Calculated properties

Within HSE06 on r²SCAN geometries, a Ga atom (neighbours O at 1.77, 1.79 and 1.88 Å; nearest metal Zn at 2.94 Å; 1.78 Å from the defect) at an O vacancy (charge +1; the missing O was bonded to 2 Ga and 1 Zn; nearest metals Ga at 1.8 Å, Ga at 1.8 Å, Zn at 2.4 Å, Ga at 3.9 Å and In at 3.9 Å) in am-InGaZnO₄ (remark: a learned potential made the glass; this form is never the stable one in HSE06) is found to have a net s spin on the atom (in its PAW sphere) of 0.033 electrons, a net p spin on the atom (in its PAW sphere) of 0.071 electrons and a net d spin on the atom (in its PAW sphere) of 0.015 electrons.